Task: estimate the PBEsol+U result for ScNiP [F-43m].
Answer: theoretical Eg^dir 1.265 eV